Computed values

Task: estimate the ωB97X-D3(BJ) result for the transition state for the gas-phase ligand-exchange reaction BBr3 + BCl3 → BBr2Cl + BBrCl2 (singlet path, step 1 of 2).
Answer: B–Br distance (bond broken in the reaction) 2.02 Å, bond order (Mayer) of the B–Br bond broken on going from reactants to products 0.99, B–Cl distance (bond broken in the reaction) 1.87 Å, bond order (Mayer) of the B–Cl bond broken on going from reactants to products 0.95, d(B–Cl) for the bond formed by the reaction 2.17 Å and bond order (Mayer) of the B–Cl bond formed on going from reactants to products 0.57